First-principles data

r2SCAN+rVV10 gives NH4ScF4 (Pnma) an intralayer electron effective mass of 1.6 mₑ, a density-of-states mass of conduction electrons of 4.6 mₑ, an effective conduction band density of states (300 K) of 2.4e+20 per cm³, a CB1–CB2 separation of 0.00 eV, a hole effective mass mp* of 13 mₑ and a mh* (∥ layers) of 9.3 mₑ. r2SCAN+rVV10 gives AgP10 (P-1) an intralayer electron effective mass of 0.78 mₑ, a density-of-states mass of conduction electrons of 2.3 mₑ, an effective conduction band density of states (300 K) of 8.9e+19 per cm³, a CB1–CB2 separation of 0.01 eV, a hole effective mass mp* of 1.5 mₑ and a mh* (∥ layers) of 1.5 mₑ. r2SCAN+rVV10 predicts that NbSe2Br2 (P-1) has an intralayer electron effective mass of 1.0 mₑ, a density-of-states mass of conduction electrons of 2.7 mₑ, an effective conduction band density of states (300 K) of 1.1e+20 per cm³, a CB1–CB2 separation of 0.58 eV, a hole effective mass mp* of 2.2 mₑ and a mh* (∥ layers) of 3.6 mₑ. r2SCAN+rVV10 predicts that AgSeF5 (Pnma) has an intralayer electron effective mass of 1.5 mₑ, a density-of-states mass of conduction electrons of 1.4 mₑ, an effective conduction band density of states (300 K) of 4.2e+19 per cm³, a CB1–CB2 separation of 0.06 eV, a hole effective mass mp* of 15 mₑ and a mh* (∥ layers) of 9.8 mₑ.